Simulation summary

formula & symmetry & system & method & remark & result \\
\hline
tetragonal Na$_{2}$CdSiSe$_{4}$ & I$\bar{4}$2m, No. 121 & - & DFT (r2SCAN) & - & lattice constant a 7.564 Å; lattice constant c 6.707 Å; density 4.347 g/cm³; mean distance to the nearest neighbour 2.553 Å \\
orthorhombic Al$_{2}$NP & Pmc2$_{1}$, No. 26 & at 12 GPa & DFT (r2SCAN) & - & longest distance from Al to its first shell of neighbours 1.921 Å; change in volume -7.415 % \\
rhombohedral In$_{6}$GaAlP$_{8}$ & R3m, No. 160 & - & PET-OMAD-S (machine-learned potential) & - & lowest optical phonon at the zone centre (negative if imaginary) 28.42 cm⁻¹; mean lattice thermal conductivity at 300 K 25.74 W/(m K); lattice thermal conductivity across the c axis at 300 K 29.32 W/(m K); lattice thermal conductivity along the c axis at 300 K 18.58 W/(m K); mean lattice thermal conductivity at 300 K with a single isotope of each element 25.92 W/(m K) \\
tetragonal Ag$_{4}$SnSb & P4/mmm, No. 123 & - & PET-OMat-S (machine-learned potential) & - & volume 21 Å³ per atom \\
rhombohedral Sn$_{3}$PbO$_{6}$ & R3, No. 146 & - & SevenNet-0 (machine-learned potential) & - & energy of formation -1.3 eV per atom \\
rhombohedral Ir$_{3}$Pd & R$\bar{3}$m, No. 166 & - & DFT (LDA) & - & density of states within about 0.2 eV of the Fermi level 1.069 states/eV per atom; mean Fermi velocity 4.934 10⁵ m/s \\
NaRbTeSe & P3m1 & - & DFT (r2SCAN) & - & energy of formation -0.9 eV per atom \\
cubic Lu$_{6}$AlGaN$_{2}$ & Fm$\bar{3}$m, No. 225 & - & hybrid DFT (HSE06) & - & lowest optical phonon at the zone centre (negative if imaginary) 39.14 cm⁻¹ \\
AgGaSe2O8 & C2/m & on the lattice of AgAlSe2O8 & hybrid DFT (HSE06) & - & calculated smallest direct gap 3.414 eV \\
trigonal Ba$_{2}$H$_{3}$Br & P$\bar{3}$m1, No. 164 & - & DFT (PBEsol) & without LO-TO splitting & top optical phonon 900 cm⁻¹ \\
orthorhombic Mo$_{2}$VSi$_{6}$ & C222, No. 21 & - & DFT (LDA) & - & density of states within about 0.2 eV of the Fermi level 0.319 states/eV per atom \\
tetragonal Ga$_{2}$AlPAs$_{2}$ & I$\bar{4}$m2, No. 119 & +1.6% biaxial strain in the (001) plane & GFN1-xTB (tight binding) & - & volume 23 Å³ per atom \\
hexagonal RhCu$_{2}$ & P$\bar{6}$2m, No. 189 & - & MACE-MPA-0 (machine-learned potential) & - & lowest optical phonon at the zone centre (negative if imaginary) -33.13 cm⁻¹ \\
orthorhombic SrCdCu$_{4}$O$_{6}$ & Pmm2, No. 25 & +1.2% biaxial strain in the (001) plane & DFT (r2SCAN) & - & lattice constant a 4.011 Å; lattice constant b 10.88 Å; lattice constant c 3.482 Å; density 6.014 g/cm³; mean distance to the nearest neighbour 1.973 Å; shortest distance from Cd to its first shell of neighbours 2.220 Å \\
HfZrGe2O8 & I-4m2 & - & DFT (r2SCAN) & without LO-TO splitting & top optical phonon 915 cm⁻¹ \\
hexagonal BaPtZn & P6$_{3}$/mmc, No. 194 & -1% uniaxial strain along [11-20] & r²SCAN+D3(BJ) & - & density of states within about 0.2 eV of the Fermi level 0.427 states/eV per atom; energy relative to the unstrained cell 0.378 meV/atom; uniaxial stress, positive in tension -0.454 GPa \\
InSbS4 & P2/m & - & r²SCAN+rVV10 & doubtful: it includes the strain energy of another functional's geometry & energy of formation -0.5 eV per atom \\
MgS2 & Pa-3 & +2% biaxial strain in the (001) plane, other dimensions held & PET-OMAD-S (machine-learned potential) & - & energy relative to the unstrained cell 6.689 meV/atom; mean in-plane stress, positive in tension 2.764 GPa \\
hexagonal Al$_{4}$Pt$_{2}$GaSi & P$\bar{6}$m2, No. 187 & - & DFT (PBEsol) & - & volume 16 Å³ per atom \\
AgHgInS3 & Cm & - & DFT (PBEsol) & - & energy of formation -0.3 eV per atom \\
tetragonal Sc$_{2}$RuZn$_{2}$ & I4/mmm, No. 139 & - & TM & - & energy of formation -0.4 eV per atom \\
orthorhombic Cu$_{2}$HgGeS$_{2}$Te$_{2}$ & Fmm2, No. 42 & - & r²SCAN+SOC & - & density of states within about 0.2 eV of the Fermi level 0.058 states/eV per atom \\
tetragonal Nb$_{2}$VRh & P4/mmm, No. 123 & - & DFT (PBEsol) & - & elastic constant C13 169.0 GPa; elastic constant C33 319.7 GPa; elastic constant C44 46.01 GPa; Drude plasma energy (mean over directions) 4.170 eV; Drude plasma energy (in the basal plane) 4.475 eV; Drude plasma energy (along c) 3.480 eV \\
cubic YZrAl$_{4}$ & F$\bar{4}$3m, No. 216 & - & DFT (r2SCAN) & without LO-TO splitting & top optical phonon 439 cm⁻¹ \\
orthorhombic Sr$_{4}$SeTe$_{3}$ & Cmmm, No. 65 & - & DFT (PBEsol) & doubtful & mean electron mass 0.34 electron masses \\
La2InNiB2N2 & P-4m2 & - & SevenNet-0 (machine-learned potential) & - & shear modulus (Hill average) 47.19 GPa; Young's modulus (Hill average) 127.6 GPa; elastic constant C11 192.1 GPa; elastic constant C12 126.3 GPa; elastic constant C13 103.4 GPa; elastic constant C33 244.6 GPa \\
KNaO & P4/nmm & - & DFT (PBEsol) & - & energy of formation -1.2 eV per atom \\
orthorhombic RuCu & Amm2, No. 38 & - & optB86b-vdW & - & volume 13 Å³ per atom \\
trigonal Ge$_{6}$SiC & P3m1, No. 156 & - & PET-OMAD-S (machine-learned potential) & - & energy of formation 0.3 eV per atom \\
rhombohedral KNaSe$_{6}$At$_{2}$ & R3, No. 146 & - & PET-MAD-S 1.6 (machine-learned potential) & without LO-TO splitting & top optical phonon 267 cm⁻¹ \\
GaBNAs & P-6m2 & +0.5% biaxial strain in the (0001) plane & rev-vdW-DF2 & - & volume 16 Å³ per atom \\
rhombohedral Na$_{2}$InSbBr$_{6}$ & R3, No. 146 & - & DFT (r2SCAN) & - & density 3.779 g/cm³; mean distance to the nearest neighbour 2.891 Å; lattice constant a 7.517 Å; lattice constant c 20.53 Å; mean distance from Br to its 4 nearest neighbours 3.019 Å \\